Simulation summary

Crystal; Symmetry; Case; Functional; 50% thermal conductivity accumulation frequency [cm⁻¹]; 90% thermal conductivity accumulation frequency [cm⁻¹]
Mg2Sn3O8; P63mc; at 600 K; r2SCAN meta-GGA; 66; 160
MnPtGeO6; P-31c, No. 163; at 300 K; r2SCAN+U; 91; 233
OsPS; P21/c, No. 14; at 300 K; r2SCAN meta-GGA; 88; 160
Mg2In2SeS4; P-3m1, No. 164; at 300 K; r2SCAN+rVV10; 61; 104